Ga3Zn3PdAg2Sr3 (Cm)
functional: r2SCAN
remark: doubtful
ΔH_mix relative to SrPdZnGa (R3m) and SrAgZnGa (R3m): 7.023 meV per atom